Computed values

methylated amorphous SiO2 (a model of SiOCH), with 2.8 Si-CH3 and 1.4 OH per nm², carrying the product of O-H* + MoO2Br2 → O-MoO2Br* + HBr, H2 adsorbed, 1.45 nm² cell by r2SCAN+rVV10 (remark: not checked against measurements; one patch of a glass that a learned potential made; the slab may have a lower form) -> adsorption energy for molecular (undissociated) adsorption, negative if favourable -0.04 eV